## unfunctionalized (10-10) face of ZnO in the wurtzite structure, surface Zn atom (bonded to 3 O, and to F of the adsorbate; 0.2 Å above the adsorbate-free surface's top heavy atom; one of 2 alike) beside reacted ClF3 (split into ClF2 (on O and Zn) and F (on Zn)), adsorbate coverage of 0.75 per nm²
HSE06 ΔSCF on r2SCAN+rVV10 geometries results
remark: its lab check passed, but had no case like this; other products may be lower
Zn 2p3/2 BE shift from the substrate signal: 0.89 eV